DFT results

| Compound | Theory | Remark | Shortest bond from adsorbate Mo to surface N [Å] | Shortest bond from adsorbate Mo to surface Mo [Å] | Shortest bond from adsorbate I to surface Mo [Å] | Mo-I bond length within the adsorbate [Å] | Mo-N bond length within the adsorbate [Å] | N-H bond length within the adsorbate [Å] |
|---|---|---|---|---|---|---|---|---|
| Mo(NH3)I2 adsorbed on Mo/N-terminated β-Mo2N(001) | rev-vdW-DF2 | some starts fell apart, so it may be short-lived | 2.11 | 2.25 | 2.88 | 2.88 | 2.29 | 1.03 |